DFT results

Mo2As3 (C2/m) | r2SCAN | density 7.93 g/cm³ | energy above competing phases -18 meV/atom | cohesive energy 4.27 eV/atom | states at Fermi level 0.36 per eV per atom
CoPd2Te2 (Ibam) | Eliashberg theory (on r²SCAN's linear response, with PBEsol's spin-orbit correction) | Sommerfeld coefficient γ in r2SCAN, with any correction for spin-orbit coupling 4.54 mJ/(mol K²) | superconducting temperature by anisotropic Eliashberg theory in r2SCAN, with any correction for spin-orbit coupling 0.0 K | electron-phonon coupling λ 0.171 | superconducting temperature by isotropic Eliashberg theory in r2SCAN, with any correction for spin-orbit coupling 0.0 K | product of λ and the phonons' mean square energy in r2SCAN, with any correction for spin-orbit coupling 42 meV² | logarithmic mean energy of the phonons that couple 12.2 meV
LaMgAg (P-62m) | r2SCAN | bulk modulus 50 GPa
Mg16InAl12 (I-43m) | phonons alone in PBEsol, at 300 K | mean free path of electrons at 300 K 13.4 nm
ScPdGe (P-62m) | r2SCAN | bulk modulus 132 GPa
double perovskite lanthanum magnesium titanate (111) surface | r2SCAN (remark: perhaps lowered by a distortion) | surface energy 1.21 J/m2
RuGe2 (20-1) surface (C2/m) | r2SCAN | work function 4.86 eV
Y3NiGe2 (Pnma) | r²SCAN+rVV10 (remark: the magnetic order is undecided) | largest atomic moment 0.10 μB | magnetisation 0.08 T | size of the spin polarisation at Fermi level 15 %